Q: What does HSE06 hybrid DFT give for Zn on the Ga site in melt-quenched amorphous Ga–O (40 at.% Ga and 60 at.% O) (mean over sites) (remark: this method failed its lab check; a learned potential made the glass)?
A: The charge-state transition level (0/−) referenced to the VBM is 1.08 eV and the charge-state transition level (0/−) under the CBM is 2.67 eV.

Task: estimate the r2SCAN+rVV10 result for melt-quenched amorphous TeO2–Li2O–ZnO (65 mol% TeO2, 15 mol% Li2O, 20 mol% ZnO) (remark: a learned potential made the glass).
Answer: Cahill-Pohl minimum thermal conductivity at room temperature 0.60 W m-1 K-1, Cahill minimum lattice thermal conductivity κ_min at high temperature 0.63 W m-1 K-1, longitudinal wave velocity 3.23 km s⁻¹ and shear wave speed 1.78 km s⁻¹

Task: estimate the r2SCAN with HSE06's shift result for melt-quenched amorphous C-Si-H (33 at.% Si and 6 at.% H, balance C, 2.788 g/cc) (remark: a learned potential made the glass; this method failed a lab check: refractive index).
Answer: refractive index at a wavelength of 633 nm 2.824

Task: estimate the r2SCAN+rVV10 result for amorphous Hf51Zr25Al14Ti10 oxide (remark: a learned potential made the glass).
Answer: dielectric constant (electronic part) 4.48 and static relative permittivity 20.2